Simulation summary

crystal & space group & system & theory & remark & result \\
\hline
Mg3Pb4Se7 & C2/m & (110) surface, 8.0 Å film & DFT-HSE06 & - & mean distance to the nearest neighbour 2.646 Å; distance between the film's outermost nuclei 8.364 Å; shortest distance between two atoms 2.518 Å \\
Sr2MgAu(110) slab & P4/mmm & 16.1 Å thick film & DFT-PBEsol & - & density of states within about 0.2 eV of the Fermi level 0.768 states/eV per atom \\
NaCuF3 (sodium trifluorocuprate) & Pnma & (100) slab, 11.1 Å thick film & PET-OMat-S (machine-learned potential) & - & surface energy 0.3 J/m² \\
NiZnGeO4 & Cmcm & S-for-O substitution (2-fold site), site fraction 1/16 & DFT-PBEsol & not the ground state & net spin moment of the cell 8 μB; largest spin moment on one atom 1.583 μB \\
Mn2FeTaO6 & R3 & neutral Fe vacancy, relative to the pure elements, supercell of 40 atoms & DFT-PBEsol & - & formation energy 0.2 eV \\
Ag3AsS4 (silver tetrathioarsenate) & Pmn21 & - & DFT-HSE06 & doubtful & computed widest gap near the Fermi level 1.602 eV \\
RuCuAl4 & I4/mmm & neutral antisite Al on the Ru sublattice, 24-atom host supercell & DFT-r2SCAN & - & mean outward shift of the defect site's first shell of neighbours 0.011 Å; largest shift of a host atom 0.109 Å \\
Sc2SnN(11-20) slab & R-3m & 4.9 Å thick film & DFT-HSE06 & - & computed band gap 0.0 eV \\
Ca2PdH4 & I4/mmm & - & DFT-r2SCAN & - & lattice constant a 3.547 Å; lattice constant c 13.83 Å \\
Ru5PdGa6 & Immm & - & PET-OMat-S (machine-learned potential) & - & volume 14 Å³ per atom \\
In5Ga3Se7S & P1 & - & rVV10 & - & computed gap between filled and empty levels 0.078 eV \\
L12-ordered Au3Cu & - & - & r²SCAN+D3(BJ)-ATM & - & density of states within about 0.4 eV of the Fermi level 0.279 states/eV per atom \\
perovskite InCrO3(001) slab & - & 5.2 Å thick film & r²SCAN+rVV10 & not the ground state & ionization potential 5.2 eV \\
Cu5Al2Si & I4/mmm & (100) surface, 9.4 Å film & optB86b-vdW & - & work function 4.7 eV \\
Hf10In3Sb3 & P-62m & Zn substituting for In, 1 in 6 & SCAN+rVV10 & - & density of states within about 0.4 eV of the Fermi level 0.583 states/eV per atom \\
Cu2HgGeS3Te & Cm & - & DFT-PBEsol & without LO-TO splitting & highest zone-center phonon frequency 348 cm⁻¹ \\
NaOsOCl4 & C2/m & - & HSE06+D3(BJ) & - & computed band gap 0.0 eV \\
Rb2H2SeO2Cl4 & Cmc21 & N-for-O substitution (3-fold site), site fraction 1/8 & r²SCANh & - & net spin moment of the cell 1 μB \\
SrAgCrTe3 & P21/m & - & DFT-r2SCAN & - & lattice constant a 8.328 Å; lattice constant b 4.280 Å; lattice constant c 9.731 Å; density 6.236 g/cm³; mean distance to the nearest neighbour 2.884 Å; β of the conventional cell 104.6 ° \\
NbMoB2 & Amm2 & - & DFT (LDA) & - & density of states within about 0.4 eV of the Fermi level 0.382 states/eV per atom \\
triclinic bismuth orthoniobate & - & - & DFT-HSE06 & - & formation energy -2.1 eV per atom \\
HfNbMn2 & Fm-3m & (110) surface, 6.5 Å film & DFT-r2SCAN & doubtful & work function 4.4 eV \\
Ag2CO3 & P21/m & Sn substituting for Ag, 1 in 12 & DFT-r2SCAN & - & substitution energy -0.3 eV \\
Li2CuAs & Cmcm & - & DFT-PBEsol & - & formation energy -0.5 eV per atom \\
CaAg2In5 & Immm & Zn-for-Ag substitution, site fraction 1/6 & DFT-PBEsol & - & substitution energy 0.3 eV \\
Ti2MoAu & P4/mmm & - & HSEsol & - & density of states within about 0.2 eV of the Fermi level 0.626 states/eV per atom; mean Fermi velocity 3.983 10⁵ m/s \\
GeBi2Te4 & R-3m & Hg-for-Bi substitution, Hg doping level: 25% & r²SCAN+rVV10 & - & lattice constant a 4.312 Å; lattice constant c 41.35 Å; mean distance from the doped site to its 6 nearest neighbours 3.203 Å; change in volume per atom -2.109 % \\
Cd3S2Te & Imm2 & - & MACE-MPA-0 (machine-learned potential) & - & volume 29 Å³ per atom \\
Sn2Si5C6Ge & R3m & - & DFT-PBEsol & - & bulk modulus 159 GPa \\
ordered W0.75Mo0.25 & P4/mmm & neutral O at an interstitial site, 32-atom host supercell & DFT-PBEsol & - & density of states within about 0.4 eV of the Fermi level 0.534 states/eV per atom \\
In3AlAs4 & Amm2 & neutral In-on-Al antisite, 32-atom cell & DFT (LDA) & - & computed gap between filled and empty levels 0.021 eV \\
GaPSe4 & P-42c & Sb-for-Se substitution, site fraction 1/32 & rVV10 & - & substitution energy 1.1 eV \\